Computed values

Crystal; Case; Functional; Remark; Result
diffusion of the pair of substitutional Cu and a vacancy on Ni sites along the (110) twin boundary in MnP-type NiSi; -; PBEsol; not checked against measurements; segregation energy from the same defect in bulk NiSi (negative if bound) -0.60 eV
gaseous Ru(vtms)(CO)3⁺; doublet, cation of: tricarbonyl(vinyltrimethylsilane)ruthenium; ωB97X-D3(BJ); -; Hirshfeld spin population on each carbonyl ligand 0.01